Simulation summary

triclinic C16H22Br6F2N2Si (space group P-1) by HSE06+D3 (remark: doubtful) → directional harmonic mean hole mass ⟨1/mh*⟩⁻¹ 5.448 m0
monoclinic K7Ag5Sb4O16 (space group P2) by DFT-r2SCAN (remark: doubtful) → directional harmonic mean hole mass ⟨1/mh*⟩⁻¹ 2.320 m0
rhombohedral SrAsH (space group R3m), under biaxial strain of -0.75% in the (0001) plane by DFT-PBEsol → directional harmonic mean hole mass ⟨1/mh*⟩⁻¹ 0.229 m0, median optical transition energy E_med 3.597 eV, E(ε) − E(0) 0.608 meV per atom, mean in-plane stress σ∥ (positive = tensile) -0.571 GPa
tetragonal BAs (space group P4_2/mnm), cell parameters taken from BP by DFT-r2SCAN → directional harmonic mean hole mass ⟨1/mh*⟩⁻¹ 0.312 m0
Pb5ZnSeTe5 (space group P3m1) by DFT-r2SCAN → directional harmonic mean hole mass ⟨1/mh*⟩⁻¹ 1.286 m0
trigonal CsRbCaFeH6 (space group P3m1) by DFT-r2SCAN (remark: doubtful) → directional harmonic mean hole mass ⟨1/mh*⟩⁻¹ 7.210 m0
rhombohedral LiAuBr2 (space group R-3m) by r2SCAN+D3(BJ) → directional harmonic mean hole mass ⟨1/mh*⟩⁻¹ 1.342 m0
SnPSe (space group Pnna) by r2SCAN+rVV10 → directional harmonic mean hole mass ⟨1/mh*⟩⁻¹ 0.516 m0
CdZnTe2 (space group Pna21), -2.4% uniaxial strain along [001] by mBJ → directional harmonic mean hole mass ⟨1/mh*⟩⁻¹ 0.336 m0
orthorhombic ordered Rb0.5Na0.5TaO3 (space group Amm2) by r2SCAN+rVV10 (remark: doubtful) → directional harmonic mean hole mass ⟨1/mh*⟩⁻¹ 1.508 m0
cubic Sr2ScAuO6 (space group Fm-3m), 9 GPa by DFT-PBEsol (remark: doubtful) → directional harmonic mean hole mass ⟨1/mh*⟩⁻¹ 1.983 m0
orthorhombic PbSnS3 (space group Cmcm) by r2SCAN+SOC → directional harmonic mean hole mass ⟨1/mh*⟩⁻¹ 0.606 m0
orthorhombic ordered Sr0.5Ca0.5PdO3 (space group Amm2), -0.8% [010] uniaxial strain by TASK → directional harmonic mean hole mass ⟨1/mh*⟩⁻¹ 2.164 m0
trigonal RaMgPH (space group P3m1) by DFT-r2SCAN → directional harmonic mean hole mass ⟨1/mh*⟩⁻¹ 0.851 m0, VRH shear modulus G 27.96 GPa, E_VRH 68.97 GPa, elastic tensor component C11 96.73 GPa, elastic tensor component C12 37.74 GPa
trigonal Sr2MgTe3 (space group P-3m1) by TASK → directional harmonic mean hole mass ⟨1/mh*⟩⁻¹ 0.437 m0
monoclinic MgAgGaTe3 (space group Cm) by TASK (remark: doubtful) → directional harmonic mean hole mass ⟨1/mh*⟩⁻¹ 0.636 m0
monoclinic CaGa4O7 (space group C2/c), +2.4% [100] uniaxial strain by DFT-r2SCAN (remark: doubtful) → directional harmonic mean hole mass ⟨1/mh*⟩⁻¹ 1.769 m0
ScY2AlGaN5 (space group Cm) by DFT-r2SCAN → directional harmonic mean hole mass ⟨1/mh*⟩⁻¹ 1.909 m0
hexagonal WSSe (space group P-6m2), under biaxial strain of +0.5% in the (0001) plane by GLLB-SC → directional harmonic mean hole mass ⟨1/mh*⟩⁻¹ 0.728 m0
triclinic C19Cr2Fe3O19Sb2 (space group P-1), -1% [010] uniaxial strain by rVV10 (remark: doubtful: the cell isn't fully relaxed) → directional harmonic mean hole mass ⟨1/mh*⟩⁻¹ 4.007 m0, E(ε) − E(0) 0.120 meV per atom, uniaxial stress (tension positive) -0.163 GPa
tetragonal BaTiO3 (space group I4/m) by DFT-r2SCAN → directional harmonic mean hole mass ⟨1/mh*⟩⁻¹ 2.245 m0
monoclinic LuScTa2O8 (space group P2), under biaxial strain of -0.75% in the (100) plane by DFT-PBEsol (remark: doubtful) → directional harmonic mean hole mass ⟨1/mh*⟩⁻¹ 2.198 m0
cubic Kr (space group Fm-3m), +3% biaxial (111) strain at constant perpendicular cell length by mBEEF (remark: doubtful) → directional harmonic mean hole mass ⟨1/mh*⟩⁻¹ 3.147 m0
orthorhombic ordered Ga0.8Al0.2P0.4As0.6 (space group Imm2), under biaxial strain of +2.4% in the (010) plane by DFT-PBEsol → directional harmonic mean hole mass ⟨1/mh*⟩⁻¹ 0.133 m0, median optical transition energy E_med 4.001 eV, E(ε) − E(0) 12.01 meV per atom, mean in-plane stress σ∥ (positive = tensile) 3.699 GPa
cubic NaBa4Ta3O12 (space group Im-3m), sheared by +3% between the [110] and [001] axes by HSEsol+SOC (remark: doubtful: the result may have an error that comes from the set-up or the analysis) → directional harmonic mean hole mass ⟨1/mh*⟩⁻¹ 0.913 m0
rhombohedral LaAlO3 (space group R-3c), sheared by +1.2% between the [1-100] and [11-20] axes by PBEsol+D3(BJ) (remark: doubtful) → directional harmonic mean hole mass ⟨1/mh*⟩⁻¹ 1.488 m0
CF4 (space group Cmc21), at 3 GPa by r2SCAN+D3(BJ) (remark: doubtful) → directional harmonic mean hole mass ⟨1/mh*⟩⁻¹ 5.089 m0
CdI2-type SiS2, sheared by +2.25% between the [0001] and [11-20] axes by vdW-DF2 (remark: doubtful) → directional harmonic mean hole mass ⟨1/mh*⟩⁻¹ 1.165 m0
CoAsO4 (space group Pnc2) by rev-vdW-DF2 (remark: doubtful: two programs disagree under rev-vdW-DF2) → directional harmonic mean hole mass ⟨1/mh*⟩⁻¹ 2.762 m0, relative energy vs. the P2/m polymorph 0.50 meV per atom
trigonal TiSn2SSe5 (space group P3m1), cell parameters taken from HfSn2SSe5 by rev-vdW-DF2 (remark: doubtful: the gap is so narrow that the bands may be inverted) → directional harmonic mean hole mass ⟨1/mh*⟩⁻¹ 0.739 m0
InScN2 (space group Pmc21), on the lattice of InGaN2 by TPSS → directional harmonic mean hole mass ⟨1/mh*⟩⁻¹ 1.440 m0
trigonal Ca2TeF2 (space group P-3m1), under biaxial strain of -1% in the (11-20) plane by AM05 (remark: doubtful) → directional harmonic mean hole mass ⟨1/mh*⟩⁻¹ 0.614 m0